First-principles data

| formula | symmetry | method | average second-order on-site IFC of Mg atoms [N/m] | average second-order on-site IFC of Cd atoms [N/m] | average second-order on-site IFC of Se atoms [N/m] |
|---|---|---|---|---|---|
| Mg2Cd3Se5 | I-4m2 | r²SCAN+rVV10 | 97 | 91 | 117 |